At the r2SCAN+rVV10 level, RbBaTaS4 (Pnma) shows an E_form of -1.74 eV/atom.